Within r2SCAN, CoSn2 on InAs(001) is found to have an interface energy E<sub>int</sub> of 0.55 J m⁻².
tetragonal TeO<sub>2</sub> (110) deposited on orthorhombic Ba<sub>2</sub>ZnAs<sub>2</sub> (110) was studied in r2SCAN+rVV10 with HSE06 band edges, where its valence-band offset (film minus the substrate) equals -2.21 eV and its conduction-band offset (film minus the substrate) equals 0.80 eV.
Within r2SCAN+rVV10, the K (110)/SrF<sub>2</sub> (111) interface is found to have an interfacial distance of 2.68 Å.
Within a dielectric-dependent hybrid with spin–orbit coupling, the interface of LaAl<sub>0.25</sub>Sc<sub>0.75</sub>O<sub>3</sub> with K<sub>0.5</sub>Ag<sub>0.5</sub>NbO<sub>3</sub>, pseudomorphic on LaAl<sub>0.25</sub>Sc<sub>0.75</sub>O<sub>3</sub>(001) (remark: this method failed a lab check: barrier for electrons) is found to have a conduction-band offset (second layer minus the first layer) of -3.174 eV.
Within r2SCAN+rVV10, Pbam Ca2SnO4(010) on F-43m CdS(110) is found to have a W<sub>sep</sub> of 1.47 J m⁻², a shortest nearest-neighbour distance across the interface of 2.22 Å and an interfacial dipole energy of -2.36 eV.
cubic LaTe (100) on hexagonal TaB<sub>2</sub> (10-12) was studied in r2SCAN+rVV10, where its W<sub>sep</sub> equals 2.10 J m⁻², its shortest nearest-neighbour distance across the interface equals 2.94 Å and its Φ(film) − Φ(substrate) equals -1.00 eV.
amorphous Ta0.7Al0.3O2.2 on GaN was studied in r2SCAN with hybrid band edges (remark: a learned potential made the glass; this method failed a lab check: barrier for electrons), where its conduction-band offset (insulator minus the semiconductor) equals 1.658 eV.
the a-Mg<sub>0.6</sub>Zr<sub>0.4</sub>O<sub>1.4</sub>/MoS<sub>2</sub> monolayer heterojunction was studied in r2SCAN with hybrid band edges (remark: a learned potential made the glass; this method failed its lab check), where its conduction-band offset (insulator minus the semiconductor) equals 2.899 eV and its valence-band offset (semiconductor minus the insulator) equals 1.03 eV.